Calculated properties

With r²SCAN+rVV10, we obtain for stannite Cu2HgSiTe4 an average volume per atom of 28 Å^3/atom.